DFT results

MgZnO2 (Cm), +4.5% uniaxial strain along [010] by r2SCAN+rVV10 => average electron effective mass 0.28 m_e
GaAl3P2As2 (Pm), +2% biaxial strain in the (001) plane by DFT-PBE => static k value 12.2